DFT results

AgW3Ta (space group No. 8), (010) slab, 6.8 Å thick layer
functional: PET-OMAD-S (machine-learned potential)
surface energy σ: 2.6 J m⁻²

niningerite (MgS), (001) slab, 10.4 Å thick layer
functional: GGA-PBEsol
remark: doubtful: it includes the strain energy of another functional's geometry
surface energy σ: 0.5 J m⁻²

PdZnAl4 (space group I422), (100) surface, 9.3 Å film
functional: GGA-PBE
surface energy σ: 1.0 J m⁻²

Al3P2As (space group No. 156), (11-20) slab, 5.9 Å thick layer
functional: DFT-LDA
remark: doubtful: it includes the strain energy of another functional's geometry
surface energy σ: 1.1 J m⁻²